With PBEsol, we obtain for HfZr4C5 (space group I4/mmm) a bulk modulus of 239 GPa.